zinc-blende InP (F-43m), S on P's site next to a vacancy of In | HSE06 (remark: S_P–v_In can rearrange into a lower defect) | (0/−1) thermodynamic transition level above the valence band edge: 0.40 eV | (0/−1) thermodynamic transition level below the conduction band edge: 0.95 eV | (−1/−2) thermodynamic transition level above the valence band edge: 0.74 eV | (−1/−2) thermodynamic transition level below the conduction band edge: 0.61 eV
KNaGeO3 (Pna21), (110) surface plane, top layer Na, then KO, from the bulk band edges | r²SCAN | EA: 0.50 eV
ZrRh (Pnma), isolated Sb impurity | r²SCAN (remark: it replaces Rh) | enthalpy of solution at saturation: 1.40 eV | solute misfit volume: 9.7 Å³ per solute atom
Sc2Mg3Cu2 (Cmmm), V_Mg^×, Wyckoff 2a, (x, y, z) = (0, 0, 0), Mg-rich chemical potentials | r²SCAN | energy of formation: 0.91 eV
FeCo10B3 (Fm-3m), V_Fe^×, at the Fe-rich extreme | r²SCAN | energy of formation: 1.65 eV
ZrCuSn2 (P4/nmm), (100) surface, ending in ZrCuSn2 over ZrCuSn2 | r²SCAN | work function Φ: 4.28 eV
ferrobustamite (Ca5FeSi6O18) | r²SCAN+U | volume per atom: 12.8 Å³ per atom
beta-Ga2O3 (C2/m), F on O's site next to Si on Ga's site | r²SCAN | pair binding energy (isolated defects minus complex) for F_O^• + Si_Ga^• ⇌ (F_O–Si_Ga)^••: -0.75 eV